First-principles data

- La3Si2O8F (space group C2/c, no. 15): r2SCAN meta-GGA shortest Si–O distance 1.62 Å, shortest La–O distance 2.43 Å, shortest La–F distance 2.52 Å
- intermetallic YMgCuZn (space group F-43m, no. 216): r2SCAN meta-GGA shortest Mg–Cu distance 2.90 Å, shortest Mg–Zn distance 2.90 Å, shortest Y–Cu distance 2.90 Å